Computed values

When the Fe_Co defect in CoCuS4Sn [Imma, #74] (1 in 4) is calculated with r2SCAN+rVV10 (remark: doubtful: the run may have ended in a false, metastable or unconverged electronic or spin state), the net spin moment of the cell is 3 μB and the largest spin moment on one atom is 2.826 μB. We ran PBEsol+SOC on the Mn_Zr defect in c-N4Zr3 [I-43d, #220] (1 in 12) (remark: doubtful: the moment doesn't fit the electron count, so bands are partly filled on this k-mesh) and found that its net spin moment of the cell is 3.554 μB, its largest spin moment on one atom is 3.313 μB and its largest orbital moment on one atom, in size is 0.022 μB. We ran PBEsol on the Cl_S defect (site 2 of 3) in Hf3S3Se7Sn2 [P3m1, #156] (1 in 9) (remark: doubtful) and found that its net spin moment of the cell is 0.000 μB and its largest spin moment on one atom is 0.000 μB. We ran PBEsol on N substituting for O (2-fold site) in BaFe2B2O7 [R32] (1 in 28) (remark: not the ground state) and found that its net spin moment of the cell is 35 μB and its largest spin moment on one atom is 3.672 μB. When the Si_Ga defect in GaNaTe2 [I-42d, #122] (1 in 8) is calculated with EV93, the net spin moment of the cell is 0.995 μB and the largest spin moment on one atom is 0.157 μB. We ran r2SCAN+rVV10 on the neutral V_Zn defect (site 1 of 2) in MgTe3Zn2 [Cmc21, #36] (24-atom cell) (remark: doubtful: the moment doesn't fit the electron count, so bands are partly filled on this k-mesh) and found that its net spin moment of the cell is 1.44 μB and its largest spin moment on one atom is 0.218 μB. We ran r²SCAN on the Cu_Si defect (site 1 of 2) in O2Si [C2/c, #15] (1 in 12) and found that its net spin moment of the cell is 3 μB and its largest spin moment on one atom is 1.141 μB. We ran PBEsol+SOC on the Co_Hf defect in cotunnite HfO2 [Pnma, #62] (25% Co) and found that its net spin moment of the cell is 0.998 μB, its largest spin moment on one atom is 0.796 μB and its largest orbital moment on one atom, in size is 0.090 μB. We ran PBEsol on the neutral V_Cr defect in Cr2MnS4 [P-1, #2] (28-atom cell) (remark: doubtful: the moment doesn't fit the electron count, so bands are partly filled on this k-mesh) and found that its net spin moment of the cell is 2.314 μB and its largest spin moment on one atom is 3.441 μB. We ran r2SCAN+rVV10 on Sb substituting for Pt in CsHPtF6 [C2] (1 in 4) and found that its net spin moment of the cell is 1 μB and its largest spin moment on one atom is 0.292 μB. We ran r²SCAN on the neutral O_i defect in CaO4Ru [I41, #80] (24-atom cell) and found that its net spin moment of the cell is 0.000 μB and its largest spin moment on one atom is 0.913 μB. We ran PBEsol on the Mn_Sc defect in AlB2-type B2Sc (1 in 8) (remark: doubtful) and found that its net spin moment of the cell is 0.547 μB. We ran r²SCAN on a neutral Ta-on-Te antisite in K3TaSeTe3 [R3m] (32-atom cell) and found that its net spin moment of the cell is 3 μB and its largest spin moment on one atom is 1.303 μB. We ran LDA+U on the Co_Fe defect in CsF4Fe [Pbcm, #57] (12.5% Co) (remark: not the ground state) and found that its net spin moment of the cell is 39 μB and its largest spin moment on one atom is 4.336 μB. We ran PBEsol on the neutral N_i defect in CoC6N6H3 [P-31m, #162] (32-atom cell) and found that its net spin moment of the cell is 3 μB and its largest spin moment on one atom is 2.683 μB. We ran PBEsol+SOC on the neutral V_In defect (site 5 of 5) in In5N6Sc [P3m1, #156] (36-atom cell) and found that its net spin moment of the cell is 2.997 μB, its largest spin moment on one atom is 0.503 μB and its largest orbital moment on one atom, in size is 0.002 μB. We ran PBEsol on substitutional vanadium on the tungsten site in AlO4W [C2/m, #12] (1 in 6) and found that its net spin moment of the cell is 1 μB and its largest spin moment on one atom is 0.678 μB. When the neutral V_O defect (2-fold site) in BaCr2O8Tl2 [R-3m, #166] (26-atom cell) is calculated with MGGAC, the net spin moment of the cell is 2.004 μB and the largest spin moment on one atom is 1.821 μB. We ran r²SCAN on the neutral V_Zn defect (site 4 of 4) in Cd2S3Se3Zn4 [P3m1, #156] (48-atom cell) (remark: doubtful) and found that its net spin moment of the cell is 0.216 μB and its largest spin moment on one atom is 0.028 μB. We ran v2-sregTM on S substituting for N in Ba3NiN2O [P4/mmm] (1 in 8) and found that its net spin moment of the cell is 6.958 μB and its largest spin moment on one atom is 0.987 μB. When the neutral Te_Ag defect in Ag3RbTe2 [P-3m1, #164] (36-atom cell) is calculated with BLYP (remark: doubtful), the net spin moment of the cell is 0.466 μB and the largest spin moment on one atom is 0.139 μB. We ran PBEsol on the Cu_Si defect in C-type Lu2O7Si2 (1 in 6) and found that its net spin moment of the cell is 3 μB and its largest spin moment on one atom is 1.033 μB. We ran r²SCAN on the Ti_V defect (site 1 of 3) in GaO8V3 [Cm, #8] (16.7% Ti) and found that its net spin moment of the cell is 3 μB and its largest spin moment on one atom is 0.826 μB. We ran PBEsol on the neutral V_Ba defect in BaCeI4 [C2/c, #15] (24-atom cell) and found that its net spin moment of the cell is 5.391 μB and its largest spin moment on one atom is 1.064 μB.